We ran hybrid DFT (HSE06) on Si$_{\mathrm{Al}}$–B$_{\mathrm{Al}}$ in aluminum nitride (charge 0, spin 1/2, about C1 symmetry, nucleus: Al with 4 N at 1.88 to 1.94 Å and 1 B at 2.46 Å, 2.46 Å from the atom with the most spin) (remark: the isotropic part lacks core polarization) and found that its smallest-magnitude principal value of the ²⁷Al hyperfine tensor is 1.94 MHz, its intermediate-magnitude principal value of the ²⁷Al hyperfine tensor is -16.9 MHz and its principal ²⁷Al hyperfine coupling of largest magnitude is -17.3 MHz. We ran r2SCAN ΔSCF on r2SCAN+rVV10 geometries on a surface Si atom (bonded to 3 Si, and to Cl of the adsorbate; 1.6 Å below the adsorbate-free surface's top heavy atom) beside reacted BCl3 (split into BCl2F (with F from the slab, with no bond to the surface) and Cl (on Si)) on fluorine-passivated Si(111) surface with one F per outermost Si atom (adsorbed at a surface density of 0.87 × 10¹⁴ per cm²) (remark: its lab check passed, but had no case like this; an idealized termination; other products may be lower) and found that its Si 2p3/2 binding energy (referenced to the vacuum level of the adsorbate-free surface, calibrated to one measured line) is 106.69 eV, its Si 2p3/2 CLS relative to the substrate component is 0.71 eV, its initial-state Si 2p3/2 chemical shift referenced to the substrate signal is 0.44 eV and its final-state contribution to the Si 2p3/2 core-level shift relative to the substrate peak is 0.27 eV. When the reaction Ru(C2H5)Cp(CO)2* + O* → Ru(cyclo[CCHCHCHCH])(C2H5)(CO)2* + OH* on Ru(10-15) precovered with 5.9 O per nm² (lateral cell area: 1.69 nm²) is calculated with harmonic transition-state theory on RPBE//rev-vdW-DF2 (remark: the layer rearranges into a higher form than its reference, and a lower one may exist; the barrier may be far too high, as the path may not begin at the reactant's lowest pose; the search may have missed a lower arrangement of the layer; may be too fast, as any rise to the separated fragments isn't counted), the log10(k$_f$/s⁻¹) at 200 °C, per site at unit coverages is -0.9, the log10(k$_f$/s⁻¹) at 300 °C, per site at unit coverages is 1.7 and the log10(k$_f$/s⁻¹) at 400 °C, per site at unit coverages is 3.6. We ran r2SCAN-D4/SMD//B3LYP-D4 on the aqueous cleavage of the Si-O bond of Si(OSiH3)(OH)2-OSiH3 (a cluster model of SiO2) by H3PO4 (no further explicit waters, etchant at 1 mol/L, associative path) (remark: this method missed its lab check; in ωB97M-V/SMD it lies below a neighboring minimum, so is no barrier from that side) and found that its Gibbs energy at 25 °C of the second transition state, where the silicon–oxygen bond breaks, referenced to infinitely separated reactants is 61.3 kJ mol⁻¹. We ran CCSD(T)//ωB97X-D3(BJ) on the gas-phase dissociative electron attachment e⁻ + MgCp(NCO) → Mg(NCO)⁻ + Cp (remark: not checked against measurements) and found that its thermochemical threshold at 0 K is 2.00 eV. When the point defect Ti$_{\mathrm{i}}$ in rock-salt lead(II) selenide is calculated with r2SCAN+rVV10, the Q$_{Bader}$(Ti), q = +4 is 1.62 e, the Q$_{Bader}$(Ti), q = +3 is 1.47 e and the Q$_{Bader}$(Ti), q = +2 is 1.41 e. We ran RPBE on Cu diffusion along the Σ7(321)[$\bar{1}$11] STGB in fcc Rh (remark: the same calculation in r2SCAN missed its lab check) and found that its activation enthalpy of diffusion in the [$\bar{1}$11] direction, including any defect formation enthalpy is 1.72 eV and its activation enthalpy of diffusion in the [1$\bar{4}$5] direction, including any defect formation enthalpy is 1.72 eV. When interstitial B near the interface of HfO2/SiO2 on Si(001) (model 2) (0.0 Å into the amorphous SiO2 from interface 3, the second interface of SiO2 with HfO2, bonded to 2 O at charge +3, bonded to 2 Hf + 1 O at charge -1) is calculated with hybrid DFT (HSE06) (remark: one site in one model; a metastable level; includes a wider rearrangement of the stack; not converged with the cell's size; its depth differs with its charge; this method missed its lab check), the (+3/+2) charge transition level above the Si VBM is 0.09 eV, the separation of the Si conduction-band bottom from the +3/+2 charge-state transition level, E$_{CBM}$ − ε is 1.04 eV, the (+3/+2) charge transition level above the VBM of amorphous HfO$_2$ is 2.84 eV, the CTL (+3/+2) depth below the a-HfO$_2$ CBM is 2.72 eV, the (+3/+2) charge transition level above the VBM of amorphous SiO$_2$ is 3.68 eV and the CTL (+3/+2) depth below the a-SiO$_2$ CBM is 3.80 eV.